First-principles data

DFT-r2SCAN gives the Mössbauer signal from 193Ir nuclei in Ba2 Ir1 Pd3 Sb4 [P-4m2] a quadrupole splitting (Ir) of 0.34 mm/s, a field gradient Vzz (Ir) of 2.24 ×10²¹ V/m² and a field gradient's asymmetry (Ir) of 0.00.

r2SCAN + SOC predicts that Fe10 Hf1 La1 [Pmmm] has an orbital moments (spins along c, La) of -0.015 μB, an orbital moments (spins along c, Hf) of -0.055 μB, an orbital moments (spins along b, La) of -0.014 μB and an orbital moments (spins along b, Hf) of -0.057 μB.

r2SCAN+rVV10 with HSE06 band edges gives a F atom occupying an O lattice site in tungsten dichloride dioxide [Pmc21] (2a site at x = 0, y = 0.49, z = 0.48, in equilibrium with the competing phases the host would decompose into) (remark: further charges may be stable; Its formation energy is below zero at every Fermi level, so either the crystal takes up this defect in bulk, or a competing phase that would limit it isn't listed) a formation energy with Fermi level at valence band top (charge 0) of -0.25 eV.

DFT-r2SCAN gives the interface between PtSn4 and β-Ga2O3(001) an interface energy of 1.02 J/m².

DFT-r2SCAN gives ThIrBC [P4/nmm] a quadrupole coupling size (Ir) of 948 MHz and a highest NQR line (Ir) of 474 MHz.

HSE06 + SOC predicts that S3 Tl2 Zr1 [P21/m] has a undoped conductivity over relaxation time (600 K) of 2.1e-05 ×10¹⁸ per Ω m s.

HSE06 + SOC predicts that La3 S6 Sb1 [Cmc21] has a undoped carriers of each sign (900 K) of 2.3e+15 per cm³.

r2SCAN shifted to the HSE06 gap gives Na2AuP [Cmcm] a theoretical onset above band gap of 0.27 eV and a direct absorption at 589 nm of 27 per μm.

r2SCAN with HSE06 band edges gives a Nd atom occupying a Cd lattice site in rock salt cadmium oxide (growth conditions giving the lowest defect formation energy) (remark: further charges may be stable; Its formation energy is below zero at every Fermi level, so either the crystal takes up this defect in bulk, or a competing phase that would limit it isn't listed) a formation energy with Fermi level at valence band top (charge 0) of -0.77 eV.

r2SCAN+rVV10 gives S1 Sb4 Te2 [R-3m] a field gradient Vzz (Te) of 0.39 ×10²¹ V/m² and a field gradient's asymmetry (Te) of 0.00.

r2SCAN + SOC gives ScZr3Fe8 [R3m] a magnetic anisotropy constant of 0.052 MJ/m³, a magnetic anisotropy energy of 0.0072 meV per magnetic atom, a magnetic anisotropy field of 0.14 T and a bound on the energy product of 87 kJ/m³.

DFT-r2SCAN gives Au1 Mg1 O6 Pt2 [Cmmm] a quadrupole coupling size (Au) of 437 MHz and a highest NQR line (Au) of 221 MHz.

HSE06 + SOC predicts that conduction electrons in Ge1 Pt1 S3 [C2/m] has a highest power factor over relaxation time (300 K) of 8.2 ×10¹⁰ W/(m K² s) and a highest power factor over relaxation time (900 K) of 44 ×10¹⁰ W/(m K² s).

r2SCAN + SOC predicts that Mg4TeSe3 [R3m] has a undoped Seebeck coefficient (a, 900 K) of -399 μV/K and a undoped Seebeck coefficient (c, 900 K) of -1221 μV/K.

DFT-r2SCAN gives Au1 Ca1 Ga1 Zn2 [Imm2] a quadrupole coupling size (Au) of 139 MHz and a highest NQR line (Au) of 75.3 MHz.

r2SCAN + SOC predicts that Al2 Fe8 Si1 [C2/m] has a magnetic anisotropy constant of 0.26 MJ/m³, a magnetic anisotropy energy of 0.026 meV per magnetic atom, a magnetic anisotropy field of 0.37 T, a magnetic hardness parameter of 0.33 and a bound on the energy product of 402 kJ/m³.

r2SCAN+rVV10 gives the Mössbauer signal from 197Au nuclei in Au1 S2 Sb1 [P-1] a quadrupole splitting (Au) of -5.18 mm/s, a field gradient Vzz (Au) of -48.2 ×10²¹ V/m² and a field gradient's asymmetry (Au) of 0.27.

r2SCAN + SOC gives Co1 Fe1 Ta2 [Amm2] a magnetic anisotropy constant of 0.59 MJ/m³ and a magnetic anisotropy energy of 0.10 meV per magnetic atom.

HSE06 + SOC gives Se7 Sn5 [C2/m] a undoped Seebeck coefficient (best conducting, 300 K) of -1 μV/K.

r2SCAN+rVV10 with HSE06 band edges predicts that R-3m Ge4As2Te7(0001) on R-3m SnSb2Te4(0001) has a conduction offset (film less substrate) of 0.12 eV.

r2SCAN with HSE06 band edges gives a Hf-on-Al antisite defect in Al2 Ca2 Hf2 O9 [Pbcn] a zero phonon line (hole capture at charge 0) of 5.71 eV.

DFT-r2SCAN gives LaYCo8B2 [P6/mmm] a resistivity times mean free path along worst axis of 22.0 ×10⁻¹⁶ Ω m² and a spin polarisation of current of 33 %.

DFT-r2SCAN gives CaY2Zn [P4mm] a mean Bader charge (Y) of 0.25 e.

r2SCAN+rVV10 gives SiC2N4(111) (Pn-3m) covered by Os(0001) (P63/mmc) (remark: this method failed a lab check: work of separation) a work of separation of 0.84 J/m².